Task: estimate the Eliashberg theory (on r²SCAN's linear response, with PBEsol's spin-orbit correction) result for hexagonal BaAu₆In₄ (space group P-6).
Answer: ξ_0 (clean limit) 127 nm, r2SCAN λ⟨ω²⟩ with spin-orbit correction where applied 52 meV² and r2SCAN logarithmically averaged phonon energy ħω_log, with the spin-orbit coupling correction if any 5.3 meV

Task: estimate the Eliashberg theory (on r²SCAN's linear response, with PBEsol's spin-orbit correction) result for Zr8Re (space group R-3) (spin-orbit: if heavy).
Answer: ξ_0 (clean limit) 12 nm, r2SCAN pairing gap variation over the Fermi surface, with spin-orbit correction if any 21 % and r2SCAN λ⟨ω²⟩ with spin-orbit correction where applied 206 meV²

Q: What does Eliashberg theory (on r²SCAN's linear response, with PBEsol's spin-orbit correction) give for tetragonal TaNb₂Sn (space group P4₂/mmc) (spin-orbit: if heavy)?
A: The ξ_0 (clean limit) is 9 nm, the r2SCAN pairing gap variation over the Fermi surface, with spin-orbit correction if any is 37 % and the r2SCAN λ⟨ω²⟩ with spin-orbit correction where applied is 328 meV².

Task: estimate the Eliashberg theory (on r²SCAN's linear response, with PBEsol's spin-orbit correction) result for cubic Cu₃TiTe₄ (space group P-43m) (spin-orbit: if heavy).
Answer: ξ_0 (clean limit) 132 nm and r2SCAN λ⟨ω²⟩ with spin-orbit correction where applied 159 meV²